Calculated properties

| compound | space group | method | result |
|---|---|---|---|
| Cs<sub>2</sub>PbCl<sub>4</sub> | I4/mmm, no. 139 | r2SCAN+rVV10 | NN Pb–Cl separation 2.80 Å; NN Cs–Cl separation 3.36 Å |
| Ba<sub>2</sub>Be<sub>2</sub>HfO<sub>6</sub> | R-3m, no. 166 | r²SCAN | NN Be–O separation 1.54 Å; NN Hf–O separation 2.09 Å; NN Ba–O separation 2.83 Å |
| LaMgIn4O8 | R3m | r²SCAN | NN Mg–O separation 2.12 Å; NN In–O separation 2.17 Å; NN La–O separation 2.27 Å |
| CaTeF<sub>6</sub> | C2/m, no. 12 | r²SCAN | NN Te–F separation 2.08 Å; NN Ca–F separation 2.25 Å |
| RbPbTaS<sub>4</sub> | P2<sub>1</sub>/m, no. 11 | r2SCAN+rVV10 | NN Ta–S separation 2.27 Å; NN Pb–S separation 2.92 Å; NN Rb–S separation 3.31 Å |
| FeV<sub>3</sub>O<sub>8</sub> | Cm, no. 8 | r2SCAN+U | NN V–O separation 1.63 Å; NN Fe–O separation 1.94 Å |
| Pb<sub>3</sub>SnCl<sub>8</sub> | C2, no. 5 | r2SCAN+rVV10 | NN Sn–Cl separation 2.59 Å; NN Pb–Cl separation 2.72 Å |
| AcCrOSe2 | C2/m | r²SCAN | NN Cr–O separation 1.99 Å; NN Ac–O separation 2.47 Å; NN Cr–Se separation 2.57 Å |
| K<sub>3</sub>PrTb<sub>2</sub>Se<sub>6</sub> | C2/m, no. 12 | r2SCAN+rVV10 | NN Tb–Se separation 2.89 Å; NN Pr–Se separation 2.98 Å; NN K–Se separation 3.24 Å |
| CaAu9Bi2 | R-3m | r²SCAN | nearest-neighbour Au–Au distance 2.79 Å; NN Ca–Au separation 3.24 Å; NN Au–Bi separation 3.28 Å |
| Y4Ni3Zn | Pmm2 | r²SCAN | NN Ni–Zn separation 2.57 Å; nearest-neighbour Ni–Ni distance 2.58 Å; NN Y–Ni separation 2.79 Å |
| Cu<sub>3</sub>Mn<sub>4</sub>O<sub>12</sub> | Immm, no. 71 | r2SCAN+U | NN Cu–O separation 1.84 Å; NN Mn–O separation 1.86 Å |